DFT results

Compound & System & Method & Remark & ¹⁷O quadrupolar coupling constant C_Q [MHz] \\
\hline
amorphous gallium-zinc oxide (2:1 Ga:Zn) & O atom (bonded to 2 Ga and 1 Zn at 1.84 to 2.01 Å), defect-free, quenched sample 5 & HSE06 on r2SCAN geometries & such values missed their lab check; a learned potential made the glass & 6.25 \\